Calculated properties

compound, space group, method, remark, energy of mixing from ZrO2 and HfO2 in the P4/nbm structure [meV/atom]
ordered Hf0.5Zr0.5O2, P4/nbm, GGA-PBEsol, doubtful: the cell and its end members may not have kept one structure, 1.926